rhombohedral Ag3AsSe3(11-20)/TiO2(110) [P4_2/mnm] interface | r2SCAN+rVV10 | work of separation: 0.41 J m⁻² | smallest cross-interface atomic separation: 2.35 Å | interfacial dipole shift: -0.15 eV
interface of Ge0.9375Si0.0625 with Hg0.0625Zn0.9375S0.0625Se0.9375 on a (110) Ge substrate | HSE06 + spin-orbit coupling (remark: this method failed a lab check: barrier for electrons) | conduction band step from the first layer to the second layer: -0.011 eV
a-Y0.9Si0.1O1.55/GaSb | r²SCAN (remark: a learned potential made the glass; this method failed its lab check) | mass density of the insulator: 4.807 g cm⁻³ | relative permittivity of the insulating film at optical frequencies: 3.648
crystalline Ir/a-ZrO2 interface, interfacial oxygen 2 nm⁻² | r2SCAN with HSE06 band edges (remark: a learned potential made the glass; doubtful) | ΦBp: 2.705 eV
C2/c Y2SiO5(11-1) on Fm-3m Rh(111) | r2SCAN+rVV10 (remark: an idealized interface; this method failed its lab check) | inverse interface capacitance (electronic and ionic response): -0.2 m²/F | ΔEOT (relaxed ions): -0.1 Å
crystalline Cr3Ni/a-ZrO2 interface | r²SCAN (remark: a learned potential made the glass; this method failed its lab check) | WF_eff: 3.997 eV
amorphous B2Hf2O7 on SiGe3 | r²SCAN (remark: a learned potential made the glass; this method failed its lab check) | mass density of the insulator: 5.603 g cm⁻³ | relative permittivity of the insulating film at optical frequencies: 3.046
Mo2C/Si(111) stack | r2SCAN with HSE06 band edges (remark: this method failed its lab check) | ΦBn: 0.36 eV | ΦBp: 0.76 eV
hexagonal V2AlC(0001)/orthorhombic FeSe2(001) interface | r2SCAN+rVV10 | smallest cross-interface atomic separation: 2.28 Å | interfacial dipole shift: 0.28 eV
cubic LaMg(100) contact to tetragonal InGaSb2(001) [zincblende (100)] | r2SCAN+rVV10 with HSE06 band edges (remark: this method failed a lab check: a barrier's change between two metals on one substrate) | ΦBn: -0.03 eV | ΦBp: 0.14 eV
HfIr3/GaN(10-10) stack | r²SCAN | interface energy per unit area: 1.75 J m⁻²
Zr3Hf/a-SiO2 interface | r2SCAN with HSE06 band edges (remark: a learned potential made the glass; doubtful) | ΦBp: 5.471 eV